Simulation summary

## SrPdAg₄ (F4̄3m)
GGA-PBEsol results
bulk modulus K: 87 GPa

## BaGeAs2O8 (C2/m)
GGA-PBEsol results
bulk modulus K: 65 GPa

## Cu₃In (Pm3̄m)
r²SCAN results
bulk modulus K: 130 GPa

## Mg₃BeN₂O (P4/mmm)
MACE-MPA-0+D3(BJ) (machine-learned potential) results
bulk modulus K: 160 GPa